Computed values

Formula & Space group & Method & N(E$_F$) [per eV per atom] \\
\hline
Ta14WRu & Cmmm & DFT-r2SCAN & 0.93 \\
Sr$_2$Ca$_3$Au$_2$ & C2/m & DFT-r2SCAN & 0.77 \\
LaYIr & C2/m & DFT-r2SCAN & 1.05 \\
MoPd6Al & P4/mmm & DFT-r2SCAN & 0.42 \\
SrNi$_2$RuGa$_4$ & R$\bar{3}$m & DFT-r2SCAN & 0.47 \\
Fe$_2$Co$_3$ & C2/m & DFT-r2SCAN & 0.58 \\
V$_6$WCr$_5$ & Cmmm & DFT-r2SCAN & 1.04 \\
La$_2$NiRh$_4$Ge$_3$ & P$\bar{4}$m2 & DFT-r2SCAN & 0.56 \\
NH$_4$ReCl$_6$ & C2/c & r²SCAN+rVV10 & 0.32 \\
ScZnGa6 & Cmmm & DFT-r2SCAN & 0.33 \\
CrPt4CuGa2 & P4/mmm & DFT-r2SCAN & 0.43 \\
BaAu$_2$In & Pnma & DFT-r2SCAN & 0.30 \\